Simulation summary

InGa₃As₂Bi₂ (space group Amm2, #38) / r2SCAN+D4 / enthalpy of formation -0.1 eV atom⁻¹
PtSSe (space group C2/m, #12), -1.2% (100) biaxial strain / PET-OMat-S+D3(BJ) (machine-learned potential) / mean atomic volume 20 Å^3/atom